Calculations on a vacancy of Ga next to interstitial H in wurtzite GaN (P63mc) (charge 0, spin 1, about Cs symmetry, nucleus: Ga with 4 N at 1.88 to 1.99 Å, 3.29 Å from the atom with the most spin, mean of 2 alike) with HSE06 hybrid DFT (remark: the isotropic part lacks core polarization) yield an isotropic hyperfine parameter a(⁶⁹Ga) of -9.15 MHz and a dipolar hyperfine coupling T(⁶⁹Ga) (A∥ = A_iso + 2T) of -0.23 MHz. With r2SCAN on HSE06 geometries, we obtain for the point defect Mn_Ga in beta-gallia (charge +1, spin 3/2, on the Ga site with 6 O at a mean 2.00 Å, about Cs symmetry, nucleus: Ga with 4 O at 1.82 to 1.89 Å, 3.31 Å from the atom with the most spin) (remark: the isotropic part lacks core polarization; in a test radical the isotropic part was over 25% off the all-electron value) an isotropic hyperfine parameter a(⁶⁹Ga) of 8.07 MHz and a dipolar hyperfine coupling T(⁶⁹Ga) (A∥ = A_iso + 2T) of 0.91 MHz. With HSE06 hybrid DFT, we obtain for the V_O–V_Zn complex in InGaZnO₄ (indium gallium zinc oxide) (P2/m) (Ga and Zn ordered in rows, charge +1, spin 1/2, on the O site with 2 Ga and 2 Zn at a mean 1.99 Å, about C1 symmetry, nucleus: Ga with 4 O at 1.84 to 1.96 Å, 3.84 Å from the atom with the most spin) (remark: the isotropic part lacks core polarization) an isotropic hyperfine parameter a(⁶⁹Ga) of -8.99 MHz and a dipolar hyperfine coupling T(⁶⁹Ga) (A∥ = A_iso + 2T) of 0.23 MHz.